DFT results

* a-In-Zn-O (cation ratio In:Zn = 2:1), O atom (bonded to 3 In and 1 Zn; 2.90 Å from the defect) at an O vacancy holding one H (charge -1; as H on metal; the missing O was bonded to 3 In and 1 Zn; nearest metals In at 1.9 Å, In at 2.1 Å, In at 2.6 Å, Zn at 2.7 Å and In at 2.9 Å): DFT (r2SCAN) (remark: such values missed their lab check; a learned potential made the glass; it may ionize in a larger cell; metals trap two of the electrons, and in HSE06 such forms are almost never as stable as charge +1; the sign means little, as η is near 1) NQCC C_Q for ¹⁷O 2.01 MHz, electric-field-gradient (EFG) asymmetry η 0.94
* Sb-substituted GaN (P63mc, N-site dopant fraction 2.78%, dopant concentration 1.2×10²¹ cm⁻³), non-SOC calculation, ordered array of neutral impurities, host at its undoped r2SCAN lattice constants: TASK on r²SCAN geometries (remark: not checked against measurements) free carriers per dopant in the host bands 0.00
* Al$_3$Hf (I4/mmm), free-standing 0.79 nm diameter [110] nanowire, D022, Al$_{12}$Hf$_4$ per repeat unit, i.e. 16 atoms: DFT (r2SCAN) fractional coordination loss 1 − ⟨Z⟩/Z$_{bulk}$ of the ideal cut (neighbors within 3.33 Å) 33 %, fraction of undercoordinated atoms in the ideal bulk-cut structure 88 %
* HfO$_2$(001) (monoclinic, fluorinated, bridging F: 7.6 nm⁻²), Cl atom (bonded to B; one of 2 alike) of intact adsorbed BCl3, areal coverage of 0.95 per square nanometer: r²SCAN+rVV10 (remark: one of several forms of this termination; the surface is metastable, as it has a lower form; partly dissociated, with a bond stretched by over 18%) Cl–B bond length 1.80 angstrom, perpendicular height above the outermost heavy atom of the adsorbate-free substrate 2.3 angstrom